Simulation summary

clean (001)-oriented monoclinic HfO2 surface, surface Hf atom (bonded to 5 O, and to F of the adsorbate; 0.9 Å below the adsorbate-free surface's top heavy atom) beside intact adsorbed SF6, at a coverage of 0.95/nm²
functional: HSE06 ΔSCF on r2SCAN+rVV10 geometries
remark: its lab check passed, but had no case like this; the surface is metastable, as it has a lower form; its calibration, in a metal, may not carry over; less sure for a transition metal in a compound
BE(Hf 4f7/2) relative to E_vac of the surface prior to adsorption (single-line experimental calibration): 22.23 eV